r2SCAN+rVV10 predicts that Nd:ZrO₂ in the antipolar Pbca phase, 6.25 cation% Nd, with compensating V_O on 1.56% of O sites (coherent with the (001) plane of the polar phase at +2% biaxial strain, in its own most stable orientation, one SQS supercell (Zr₃₀Nd₂O₆₃)) (remark: not checked against measurements) has an energy relative to the polar Pca21 film of -15.4 meV per formula unit.
r2SCAN+rVV10 gives an unsupported 6-cation-layer Hf₀.₅Zr₀.₅O₂ (101) slab cleaved from the tetragonal P42/nmc phase (indexed on a 3.6 × 3.6 × 5.2 Å cell, Hf and Zr in alternate planes, with 2 H2O taken up on each face, doped with 1 Si for Hf per 45 Å² cell, dopants in the outermost cation layer at the face with the higher vacuum level before doping) (remark: not checked against measurements) a solution energy (taking up α-cristobalite and giving off monoclinic HfO2) of 0.321 eV per Si.
transition-state theory on ωB97M-V//r2SCAN+rVV10 with a CCSD(T) cluster correction gives the ligand transfer F* + SiHCl(CH3)2 → H* + SiFCl(CH3)2, which hands H to a top Si atom (originally bonded to 3 O and 1 F) on amorphous SiO2 with 4.1 F per nm² (1.45 nm² cell) (remark: r2SCAN+rVV10 missed its lab check on barriers; one patch of a glass that a learned potential made; the surface is metastable, as it has a lower form) a log10 of the rate of crossing the barrier in s⁻¹ (from the gas at 1 Torr, per free site, 150 °C) of -19.2, a log10 of the rate of crossing the barrier in s⁻¹ (from the gas at 1 Torr, per free site, 250 °C) of -15.4, a log10 of the rate of crossing the barrier in s⁻¹ (from the gas at 1 Torr, per free site, 350 °C) of -12.9, a log10 of the rate constant of crossing the barrier in s⁻¹ (from the adsorbed state, 150 °C) of -12.5, a log10 of the rate constant of crossing the barrier in s⁻¹ (from the adsorbed state, 250 °C) of -7.9 and a log10 of the rate constant of crossing the barrier in s⁻¹ (from the adsorbed state, 350 °C) of -4.7.
r2SCAN gives the (Hᵢ–V_Sn) defect complex in α-SnO (P4/nmm) (charge -1, C1 but nearly Cs symmetry, atom: the defect's H, with 1 O as neighbours) a single-atom (Einstein) wavenumber (stiffest axis, with all other atoms held) of 3543 cm-1, a single-atom (Einstein) wavenumber (middle axis, with all other atoms held) of 736 cm-1 and a single-atom (Einstein) wavenumber (softest axis, with all other atoms held) of 697 cm-1.